Simulation summary

We ran vdW-DF3-opt2 on the (010) surface of BaSrZnP2 (Cmc21) (8.3 Å film) and found that its calculated Eg is 0.6 eV.

We ran PBEsol+DMFT on LaFeAl2O6 (R3) (remark: not the ground state) and found that its largest paramagnetic-state d-shell local moment at long times is 4.752 μ_B and its max. instantaneous d moment is 4.775 μ_B.

When a neutral Sn vacancy in Au2In6Sn (P-3m1) (36-atom cell, from the pure elements) is calculated with r2SCAN+D3(BJ) (remark: doubtful: it includes the strain energy of another functional's geometry), the formation energy E_f is 0.8 eV.

When HfIn2 (Cmmm) is calculated with PBEsol (remark: without LO-TO splitting), the maximum zone-center phonon frequency (no LO-TO splitting) is 171 cm⁻¹.

When a Ca2AlSi(010) slab (Amm2) (15.5 Å film) is calculated with r2SCAN+D3(BJ)-ATM, the surface energy γ is 1.1 J/m2.

When Be_Ga (site 2 of 2) in monoclinic digallium trisulfide (Cc) (1 in 12) is calculated with PBEsol, the substitutional energy is 0.4 eV.

We ran PET-OMat-S (machine-learned potential) on MgScAu2Si2 (P-6m2) (remark: without LO-TO splitting) and found that its maximum zone-center phonon frequency (no LO-TO splitting) is 319 cm⁻¹.

We ran TASK on Br_O (4-fold site) in A-type lanthanum sesquioxide (1 in 27) (remark: doubtful) and found that its net spin magnetic moment per cell is 0.998 μ_B.

We ran r²SCAN on the (10-10) surface of CoCuSn6 (R-3) (7.0 Å film) and found that its calculated Eg is 0.0 eV.

When Cr4AgZnTe8 (F-43m) is calculated with PBEsol+DMFT, the largest paramagnetic-state d-shell local moment at long times is 3.393 μ_B and the max. instantaneous d moment is 3.599 μ_B.

We ran optB88-vdW on HfSnPtS6 (P312) (remark: doubtful) and found that its hole eff. mass (directional harmonic avg.) is 1.280 m_0.

When the (001) surface of NiCu (I41/amd) (12.2 Å film) is calculated with PBEsol, the magnetic moment is 0.1 Bohr magnetons per atom.

We ran r²SCAN on a neutral Mg vacancy (next to 6 Mg and 4 Rh) in CaMg8Rh4 (C2/m) (26-atom cell) and found that its average outward displacement of the defect's nearest neighbors is -0.061 angstrom and its max. displacement of host atoms is 0.251 angstrom.

We ran HSE06 on neutral V_Ti in NbTi2C3 (P-3m1) (24-atom cell, from the pure elements) (remark: doubtful: it includes the strain energy of another functional's geometry) and found that its formation energy E_f is 8.7 eV.

We ran r²SCAN on neutral S_Rh in FeRhS4 (P21/c) (24-atom cell) and found that its density of states within about 0.4 eV of the Fermi energy is 0.617 states/eV per atom.

We ran MACE-MPA-0 (machine-learned potential) on SrCa2PdAl3Ge2 (Amm2) and found that its incompressibility is 56 GPa.

When the (100) surface of ScAlO3 perovskite (Pnma) (7.8 Å film) is calculated with HSE06, the calculated Eg is 4.8 eV.

We ran r²SCAN on Mg3Zn8Al (Cm) and found that its lattice parameter a is 8.888 angstrom, its unit-cell parameter b is 5.132 angstrom and its lattice parameter c is 8.842 angstrom.

When Cd_Cu in Mg2CuGaS4 (I-42m) (1 in 5) is calculated with r²SCAN, the lattice parameter a is 5.559 angstrom, the lattice parameter c is 10.96 angstrom, the average of the 4 shortest interatomic distances from the doping site is 2.568 angstrom and the lattice volume change on a per-atom basis is 2.819 %.

When neutral N_i in Pd5CuSn2 (Pbam) (32-atom cell, from the pure elements) is calculated with r2SCAN+D3(BJ)-ATM, the formation energy E_f is 3.1 eV.

We ran r²SCAN on the (100) surface of Y4Ga2O (I4/mmm) (4.5 Å film) and found that its valence band maximum below the vacuum level is 2.7 eV.

We ran PBEsol on a Pt2PdNi4(11-20) slab (R3m) (6.6 Å film) and found that its work function is 4.9 eV.

We ran GFN1-xTB (tight binding) on TiMoSSe3 (P-6m2) (remark: doubtful: it relaxed to a cell whose proportions differ from the given one's by over 8%) and found that its density of states within about 0.4 eV of the Fermi energy is 0.679 states/eV per atom.

When MgTlO6I (P312) is calculated with HSE06, the calculated smallest direct gap is 2.285 eV.